Computed values

Compound, Space group, Method, Remark, Result
Li₈O₂BrCl₃, "Amm2, orthorhombic", PBEsol+D3, doubtful, hole effective mass (harmonic mean over directions) 1.661 m0
Hg₃Zn₃SeS₃Te₂, "Cm, monoclinic", DFT-r2SCAN, -, hole effective mass (harmonic mean over directions) 0.145 m0; mixing energy relative to Hg₃Zn₃Se₄Te₂ and Hg₃Zn₃S₄Te₂ in the Cm structure -0.081 meV/atom
Bi₂I₅Br, "P1, triclinic", DFT-r2SCAN, -, hole effective mass (harmonic mean over directions) 1.058 m0
BiSeI, "Pnma, orthorhombic", WC, -, hole effective mass (harmonic mean over directions) 1.088 m0
Rb₂Ga₂As₂O, "C2/m, monoclinic", optB88-vdW, doubtful, hole effective mass (harmonic mean over directions) 0.433 m0
Cu2ZnSiSSe3, Cm, DFT-r2SCAN, -, hole effective mass (harmonic mean over directions) 0.394 m0
NiV₂O₆, "Amm2, orthorhombic", mBEEF, doubtful, hole effective mass (harmonic mean over directions) 2.742 m0
Mo3S2Se4, Cm, rVV10, -, hole effective mass (harmonic mean over directions) 0.884 m0
Pb₂HgS₂I₂, "C2/m, monoclinic", DFT-r2SCAN, -, hole effective mass (harmonic mean over directions) 3.443 m0
ZnIn₂SiN₄, "Fmm2, orthorhombic", DFT-r2SCAN, -, hole effective mass (harmonic mean over directions) 1.040 m0
Mg₂CdHgSeTe₃, "Pm, monoclinic", DFT-r2SCAN, -, hole effective mass (harmonic mean over directions) 0.396 m0; Voigt–Reuss–Hill shear modulus 13.86 GPa; Young's modulus (Voigt–Reuss–Hill average) 37.37 GPa; mixing energy relative to Mg₂Cd₂SeTe₃ and Mg₂Hg₂SeTe₃ in the Pm structure 0.183 meV/atom; Poisson's ratio from the Hill-averaged bulk and shear moduli 0.348; longitudinal sound speed in the polycrystalline material 3.376 km/s
Br₂ICl, "C2/m, monoclinic", TASK, -, hole effective mass (harmonic mean over directions) 1.375 m0
Ta2SbO7F, Cmmm, DFT-r2SCAN, -, hole effective mass (harmonic mean over directions) 2.176 m0
Ag₄Ga₄Se₇S, "P1, triclinic", DFT-r2SCAN, -, hole effective mass (harmonic mean over directions) 0.310 m0; mixing energy relative to AgGaS₂ and AgGaSe₂ in the Pna21 structure 1.180 meV/atom
FrCuO, "Cmcm, orthorhombic", DFT-r2SCAN, -, hole effective mass (harmonic mean over directions) 0.789 m0
Li₄ZrTiO₆, "C2, monoclinic", DFT-r2SCAN, doubtful, hole effective mass (harmonic mean over directions) 1.297 m0